Computed values

Crystal  Space group  Theory  Result
Na2ScPaS4 (sodium scandium protactinium sulfide)  P2/m, No. 10  r2SCAN  states at Fermi level with spin-orbit coupling 0.43 per eV per atom
intermetallic TaW2Cr  F-43m, No. 216  r2SCAN  elastic constant (C11) 470 GPa; elastic constant (C12) 176 GPa; elastic constant (C44) 93.6 GPa